At the r²SCAN+SOC level, Ta5W2 [#12] (ε_biax = -0.5% in the (001) plane) shows a density of electronic states g(E) within roughly 0.2 eV on either side of the Fermi level of 0.891 states/eV per atom.

According to MS-PBEl, Y3PdCd2 [#123] has a density of electronic states g(E) within roughly 0.2 eV on either side of the Fermi level of 0.703 states/eV per atom.

According to r2SCAN meta-GGA, Hf2Nb5 [#139] has a density of electronic states g(E) within roughly 0.2 eV on either side of the Fermi level of 1.417 states/eV per atom.

According to rev-vdW-DF2, Ge2SiC [#166] (at 0.5 GPa) has a density of electronic states g(E) within roughly 0.2 eV on either side of the Fermi level of 0.236 states/eV per atom.

At the DFT-LDA level, Ca5Ga4Ge [#123] shows a density of electronic states g(E) within roughly 0.2 eV on either side of the Fermi level of 0.453 states/eV per atom.

According to AM05, Ag [Im-3m] (at 2.5 GPa) has a density of electronic states g(E) within roughly 0.2 eV on either side of the Fermi level of 0.273 states/eV per atom and a mean Fermi velocity ⟨vF⟩ of 14.03 10⁵ m/s.

According to DFT (PBEsol), NbV4Rh [F-43m] (+3% uniaxial strain along [001]) has a density of electronic states g(E) within roughly 0.2 eV on either side of the Fermi level of 1.279 states/eV per atom, an E_strained − E_unstrained of 6.733 meV atom⁻¹ and a uniaxial stress σ (positive in tension) of 5.213 GPa.

At the DFT (PBEsol) level, ordered Sc0.25In0.25Ga0.5N [#123] shows a density of electronic states g(E) within roughly 0.2 eV on either side of the Fermi level of 0.086 states/eV per atom.

At the r2SCAN meta-GGA level, MoRh2Pt [Pmm2] (+1.5% uniaxial strain along [010]) shows a density of electronic states g(E) within roughly 0.2 eV on either side of the Fermi level of 1.040 states/eV per atom, a mean Fermi velocity ⟨vF⟩ of 3.677 10⁵ m/s, an E_strained − E_unstrained of 3.754 meV atom⁻¹ and a uniaxial stress σ (positive in tension) of 5.454 GPa.

At the rev-vdW-DF2 level, 2H-TaS2 shows a density of electronic states g(E) within roughly 0.2 eV on either side of the Fermi level of 0.792 states/eV per atom and a ΔE (vs. R-3m phase) of -18.45 meV atom⁻¹.

According to DFT (PBEsol), Ba2IrRhNb2F2 [#115] has a density of electronic states g(E) within roughly 0.2 eV on either side of the Fermi level of 0.926 states/eV per atom.

According to TPSS, Cd4SnS5 [R-3m] has a density of electronic states g(E) within roughly 0.2 eV on either side of the Fermi level of 0.068 states/eV per atom.

According to DFT (PBEsol), SrAu2 [#191] (with the lattice vectors of BaAu2) has a density of electronic states g(E) within roughly 0.2 eV on either side of the Fermi level of 0.344 states/eV per atom, a mean Fermi velocity ⟨vF⟩ of 7.697 10⁵ m/s, a Voigt–Reuss–Hill shear modulus of 13.05 GPa, a VRH-averaged elastic modulus E of 35.34 GPa, a C11 of 82.16 GPa and a C12 of 65.60 GPa.

According to HSE06 hybrid DFT, Pd4AgGa [#65] has a density of electronic states g(E) within roughly 0.2 eV on either side of the Fermi level of 0.273 states/eV per atom, a Voigt–Reuss–Hill shear modulus of 36.93 GPa, a VRH-averaged elastic modulus E of 102.4 GPa, a VRH Poisson's ratio of 0.387, an isotropic aggregate VP of 4.264 km/s and a vt (polycrystal) of 1.834 km/s.

According to DFT (PBEsol), Pt2Cu3 [I4/mmm] has a density of electronic states g(E) within roughly 0.2 eV on either side of the Fermi level of 0.560 states/eV per atom.

According to DFT (PBEsol), Pt3CuNi4 [Pmm2] has a density of electronic states g(E) within roughly 0.2 eV on either side of the Fermi level of 1.383 states/eV per atom, a spin polarisation near the Fermi level of -59.26 %, a Voigt–Reuss–Hill shear modulus of 84.88 GPa, a VRH-averaged elastic modulus E of 227.5 GPa, a maximum local spin moment of 0.742 μ_B and a VRH Poisson's ratio of 0.340.

At the HSE06 hybrid DFT level, Ti2PtAl3 [R-3m] shows a density of electronic states g(E) within roughly 0.2 eV on either side of the Fermi level of 0.539 states/eV per atom.

According to DFT-LDA, TiPtGe [#129] (ε_biax = +0.75% in the (001) plane) has a density of electronic states g(E) within roughly 0.2 eV on either side of the Fermi level of 0.331 states/eV per atom.

According to HSE06 hybrid DFT, Ru6PtNi2 [#164] (at 1.5 GPa) has a density of electronic states g(E) within roughly 0.2 eV on either side of the Fermi level of 0.851 states/eV per atom.

According to PBEsol+SOC, Cr2PdTe6 [P-31m] (at 8 GPa) has a density of electronic states g(E) within roughly 0.2 eV on either side of the Fermi level of 0.426 states/eV per atom, a maximum local spin moment of 2.484 μ_B and a largest orbital moment magnitude on any atom of 0.015 μ_B.

According to r²SCAN+SOC, PtAgIr6 [#123] has a density of electronic states g(E) within roughly 0.2 eV on either side of the Fermi level of 1.346 states/eV per atom.

At the DFT (PBEsol) level, Pt5Li [#123] (with the lattice vectors of Pt5Cu) shows a density of electronic states g(E) within roughly 0.2 eV on either side of the Fermi level of 1.351 states/eV per atom, a Voigt–Reuss–Hill shear modulus of 62.26 GPa, a VRH-averaged elastic modulus E of 161.8 GPa, a C11 of 332.3 GPa, a C12 of 102.3 GPa and a C13 of 112.1 GPa.

According to r2SCAN meta-GGA, BaNiIrSi2 [#119] has a density of electronic states g(E) within roughly 0.2 eV on either side of the Fermi level of 0.508 states/eV per atom.

According to DFT (PBEsol), Sr2CoO3H [#71] has a density of electronic states g(E) within roughly 0.2 eV on either side of the Fermi level of 0.318 states/eV per atom, a spin polarisation near the Fermi level of -61.58 %, a Voigt–Reuss–Hill shear modulus of 75.84 GPa, a VRH-averaged elastic modulus E of 189.6 GPa, a maximum local spin moment of 0.885 μ_B and a VRH Poisson's ratio of 0.250.

At the r2SCAN meta-GGA level, NbCo2Ag [#225] shows a density of electronic states g(E) within roughly 0.2 eV on either side of the Fermi level of 0.417 states/eV per atom and a mean Fermi velocity ⟨vF⟩ of 3.280 10⁵ m/s.

At the r2SCAN meta-GGA level, Ni3AlS4 [#121] shows a density of electronic states g(E) within roughly 0.2 eV on either side of the Fermi level of 0.850 states/eV per atom.

At the DFT (PBEsol) level, Ni7Sn [#187] (biaxially strained by -3.6% in the (0001) plane, cell otherwise fixed) shows a density of electronic states g(E) within roughly 0.2 eV on either side of the Fermi level of 1.468 states/eV per atom, a spin polarisation near the Fermi level of -51.13 %, a maximum local spin moment of 0.411 μ_B, an E_strained − E_unstrained of 50.53 meV atom⁻¹ and a mean biaxial stress (tension positive) of -21.36 GPa.

According to optB88-vdW, Sr2Fe2CP2 [#12] has a density of electronic states g(E) within roughly 0.2 eV on either side of the Fermi level of 0.573 states/eV per atom.

At the DFT (PBEsol) level, Cu2HfP2 [#164] (ε_biax = -0.5% in the (0001) plane) shows a density of electronic states g(E) within roughly 0.2 eV on either side of the Fermi level of 0.133 states/eV per atom, an E_strained − E_unstrained of 0.665 meV atom⁻¹ and a mean biaxial stress (tension positive) of -1.422 GPa.

According to HSE06 hybrid DFT, BaAuAgGe2 [I-4m2] has a density of electronic states g(E) within roughly 0.2 eV on either side of the Fermi level of 0.299 states/eV per atom.

At the LDA (VWN) level, NbRuCo4 [#216] shows a density of electronic states g(E) within roughly 0.2 eV on either side of the Fermi level of 1.601 states/eV per atom, a spin polarisation near the Fermi level of -33.42 % and a maximum local spin moment of 1.155 μ_B.

According to revTPSS, Au5AgP [#123] has a density of electronic states g(E) within roughly 0.2 eV on either side of the Fermi level of 0.329 states/eV per atom.